Calculated properties

crystal, space group, case, functional, remark, Sr–C nearest-neighbour bond length for charge +4 [Å], magnitude of the Sr displacement from its lattice site for defect charge +4 [Å], Sr–C nearest-neighbour bond length for charge +3 [Å], magnitude of the Sr displacement from its lattice site for defect charge +3 [Å], Sr–N nearest-neighbour bond length for charge +2 [Å], magnitude of the Sr displacement from its lattice site for defect charge +2 [Å]
Si2CN4, Aea2, Sr on C's site, r2SCAN, this charge state isn't settled, 2.63, 3.07, 2.65, 2.57, 2.54, 2.41